compound, symmetry, system, functional, remark, result
"initially bare NiAl(110), after adsorbing 13.0 Br per nm²", -, "reaction Br(g) → Br(surface), 0.92 nm² cell", rev-vdW-DF2//r2SCAN+rVV10, "r2SCAN+rVV10 missed its lab check; a rebuilt layer, which a real surface needn't reach", mean differential reaction energy over the range from zero to this coverage -2.73 eV
rutile-structured TiO2 with Ti-site Sn substitution (1 in 8 f.u.), -, "(110) film clamped to the lattice of RuO2, space group Cm, the ideal rutile cell's axes a ≤ b, single domain at 0 K and fixed strain", PBEsol, "the same calculation in r2SCAN+rVV10 missed its lab check; a very soft mode makes the permittivity uncertain normal to the film; functionals disagree on whether it's polar; the cell is polar, so this may be a frozen ferroelectric's response; undoped rutile TiO2 comes out much too soft", smallest eigenvalue of the static dielectric tensor 169; second-largest eigenvalue of the total (electronic + ionic) dielectric tensor 730; ε_static (largest eigenvalue) 1060
"the aqueous conversion of [La(HO2)3(H2O)3] (roughly tricapped trigonal prismatic, singlet, ligand bound by 3 O and 3 OH, protonated at coordinated O ×3) to [La(HO2)3(H2O)3] (dodecahedral, singlet, ligand bound by 3 O and 2 OH, protonated at O and coordinated O ×2)", -, "ligand, in any protonation state: peroxide", ωB97M-V/SMD//B3LYP-D4 with no outer waters, not checked against measurements, ΔG° at 25 °C 21.0 kJ/mol
Zr-substituted wurtzite AlN (cation-site fraction 6.25%) with compensating cation vacancies (cation-site fraction 2.08%), -, "(0001) film at -3% biaxial strain, one quasi-random Al44Zr3N48 cell, single domain", r2SCAN+rVV10, -, "frozen-ion piezoelectric stress coefficient e33 -0.59 C m⁻²; internal-relaxation part of the piezoelectric stress coefficient e33 2.50 C m⁻²; elastic stiffness coefficient C33, clamped-ion contribution 506 GPa"
low-density a-InGaZnO4 (ρ = 4.75 g/cm³), -, "Ga atom (bonded to 3 O; to 4 O without the defect; 1.73 Å from the defect) at an O vacancy (charge 0; the missing O was bonded to 2 Ga and 1 Zn; nearest metals Zn at 1.3 Å, Ga at 1.6 Å, Ga at 1.7 Å, Ga at 3.5 Å and In at 3.8 Å)", HSE06 on r2SCAN geometries, such values missed their lab check; a learned potential made the glass, C_Q(⁷¹Ga) 15.2 MHz
rebonded SB-stepped Si(001)-2×1 surface (otherwise bare), -, "reaction CH3* + H* → CH4(g) (recombinative desorption) at two neighbouring rebonded atoms at a step's foot (Si-CH3 and Ge-H), 4.73 nm² cell", RPBE//r2SCAN+rVV10, "not checked against measurements; other bonds change too; the steps were kept buckled, though a level form with spins is lower in some methods", reaction energy ΔEr to the isolated products 0.89 eV; energy change of reaction up to the adsorbed products 0.94 eV; desorption energy E_des (gaseous product) -0.05 eV
the gas-phase dissociative ionization e⁻ + YOCl → YO + Cl⁺ + 2 e⁻, -, -, r2SCAN-D4//ωB97X-D3(BJ), not checked against measurements, thermochemical threshold at 0 K 17.78 eV
amorphous In-Ga-Zn oxide (In:Ga:Zn = 2:1:2), -, "O atom (neighbours Zn at 1.94 Å (which has 4 O), Ga at 2.00 Å (5 O), In at 2.24 Å (5 O), In at 2.26 Å (5 O); 2.63 Å from the defect) at interstitial H (charge 0; as H on metal; nearest metals Zn at 1.7 Å, Zn at 1.8 Å, In at 2.9 Å, In at 3.3 Å and In at 3.5 Å)", HSE06 on r2SCAN geometries, a learned potential made the glass; the structure isn't a minimum in HSE06; this form is never the stable one in HSE06, integrated s spin density within the atom's PAW sphere 0.003 electrons; p contribution to the atom's net spin in its projector augmented-wave (PAW) sphere 0.078 electrons
reaction Ru(CH2CHCHCH2)(PhEt)* + O* → Ru(CH2CHCHCH2)* + cyclo[C(CH2CH3)CH(O)CHCHCHCH]* on Ru(10-11), -, PhEt: ethylbenzene, rev-vdW-DF2, "this method missed its lab check; a lower path, on which other bonds change too, may exist; further bonds break past the saddle", "ETS − EIS, with the reactants adsorbed separately as the initial state 3.70 eV"
aqueous cleavage of the Ge-Ge bond of GeH2(GeH3)-GeH3 (a cluster model of germanium) by HF with HCl, -, "3 further explicit waters, etchant at 1 mol/L, its parts already together, direct path with no adduct", PBE0-D3(BJ)/SMD//B3LYP-D4, this method missed its lab check; ωB97M-V's barriers for Ge and SiGe are far above those from measured etch rates, "ΔG‡(25 °C, largest rise from reactants or any earlier minimum) 161.2 kJ/mol; base-10 logarithm of the per-bond Eyring rate in s⁻¹ at 25 °C and a pre-associated etchant concentration of 1 mol L⁻¹ -15.4"
amorphous ternary oxide containing indium and gallium in a mole ratio of 3 to 1, -, "In atom (bonded to 5 O; 3.82 Å from the defect) at interstitial H (charge -1; as H on metal; nearest metals Ga at 1.7 Å, In at 1.7 Å, Ga at 2.6 Å, In at 2.9 Å and In at 3.4 Å)", LAK on r2SCAN geometries, "such values missed their lab check, which had only other elements; a learned potential made the glass; usually not the lowest form at this charge; includes a lasting rearrangement of the glass", ¹¹⁵In NQCC (C_Q) 323 MHz
elementary step OC(O)C(O)O* → 2CO2* on the Cu(111) surface, -, -, RPBE//rev-vdW-DF2, -, reaction barrier measured from the adsorbed reactant 0.39 eV
polar orthorhombic ZrO2 (space group Pca2_1) with 12.5% of the cations replaced by La and 6.25% of the anions replaced by F, -, "stress-free, one quasi-random Zr28La4O60F4 cell, uniform polarization reversal through the tetragonal structure", r2SCAN, the same calculation in r2SCAN+rVV10 missed its lab check; real films switch at far lower fields, "Ec (intrinsic, max. path slope, forward) 8.4 MV/cm; ideal coercive field from the steepest point of the switching energy profile, backward 3.7 MV/cm"
reaction SiF3(NiPr2)(g) + e⁻ → SiF3⁺(g) + NiPr2(g) + 2e⁻, -, -, B2GP-PLYP-D3(BJ)//ωB97X-D3(BJ), not checked against measurements, thermochemical threshold at 0 K 13.60 eV
PH3* → PH2* + H* on the Mo/N-terminated β-Mo2N(001) surface, -, -, r2SCAN+rVV10//rev-vdW-DF2, not checked against measurements, ΔE_rxn (species adsorbed separately) -0.98 eV
cubic Mo, #229, "impurity-diffusion jump of one zinc atom into a neighboring molybdenum vacancy, 2.73 Å jump with fractional vector 0.5, 0.5, 0.5", PBEsol + a wind-force scattering model, the same calculation in r2SCAN missed its lab check; the calculated sign isn't robust; its sign is often wrong in transition metals, "electromigration wind-force coefficient K, Z*_wind × ρ, with j parallel to the jump vector (negative = force in the direction of electron flow) 11 μΩ cm"